DFT results

Cu_5 cluster on the clean InP(110) surface was studied in r2SCAN+rVV10 (remark: this method missed its lab check; reactions weren't searched for, so a lower one may exist), where its energy of a form that breaks surface bonds, relative to the lowest intact form equals -0.72 eV.